First-principles data

Formula; Symmetry; Method; ΔE_f [eV atom⁻¹]
ErZrSbO5; Pca21, #29; r2SCAN+rVV10; -3.07